{"compound": "Al6NiPt3Ru2", "space_group": "Cm", "method": "SCAN", "electronic density of states near the Fermi level (within about 0.4 eV) [states/eV per atom]": 0.335}
{"compound": "Sb2As2Se3Te3", "space_group": "Cm", "system": "P substituting for Se (site 1 of 3), 1 in 9", "method": "MACE-MPA-0+D3(BJ) (machine-learned potential)", "substitution energy E_sub [eV]": 1.1}
{"compound": "ordered Mg0.5Zn0.5O", "space_group": "P4/mmm", "method": "GW (G0W0@PBE)", "computed electronic band gap [eV]": 3.5, "measured": "Mg0.5Zn0.5O (alloy): band gap 4.5 eV (film)"}
{"compound": "BN", "system": "neutral V_{B} in a sheet, 32-atom supercell", "method": "DFT-PBE", "total spin moment ms of the cell [μ_B]": 3, "largest on-site spin moment [μ_B]": 0.407}
{"compound": "AlGa2P3", "space_group": "P3m1", "system": "(11-20)-oriented surface, thickness t = 7.7 Å", "method": "DFT (LDA)", "CBM depth below vacuum [eV]": 4.5}
{"compound": "CSi7", "space_group": "Amm2", "method": "DFT-r2SCAN", "electronic density of states near the Fermi level (within about 0.4 eV) [states/eV per atom]": 0.080}
{"compound": "ordered MoSe1.4Te0.6", "space_group": "Cm", "system": "free-standing 2D crystal, 1 layer thick", "method": "HSE06@PBE", "remark": "doubtful", "CBM depth below vacuum [eV]": 3.6}
{"compound": "ordered W0.5Mo0.5", "space_group": "Cmmm", "method": "RPBE", "electronic density of states near the Fermi level (within about 0.2 eV) [states/eV per atom]": 0.534, "average Fermi velocity [10⁵ m/s]": 7.703}
{"compound": "C3Hf2N3Nb2Zr2", "space_group": "Pm", "method": "DFT-PBE", "electronic density of states near the Fermi level (within about 0.4 eV) [states/eV per atom]": 0.267}
{"compound": "Li2NaTe3Tl", "space_group": "P4/mmm", "method": "DFT-PBE", "Hill shear modulus [GPa]": 8.26, "E_VRH [GPa]": 22.29, "frequency of the highest optical mode at Γ in the computed cell [cm-1]": 194.7}
{"compound": "In3GaSb4", "space_group": "P-43m", "method": "PET-MAD-S 1.6 (machine-learned potential)", "Hill shear modulus [GPa]": 21.66, "E_VRH [GPa]": 55.74, "second-order elastic constant C11 [GPa]": 62.58, "second-order elastic constant C12 [GPa]": 34.08, "second-order elastic constant C44 [GPa]": 28.68, "frequency of the highest optical mode at Γ in the computed cell [cm-1]": 192.6}
{"compound": "CrP2Se8V", "space_group": "C2", "method": "rVV10", "a-axis lattice constant [Å]": 11.74, "b-axis length [Å]": 7.704, "c-axis lattice parameter [Å]": 6.408, "D_calc [g/cm³]": 4.564, "mean NN distance [Å]": 2.314, "∠(a, c) of the conventional cell [degrees]": 91.13}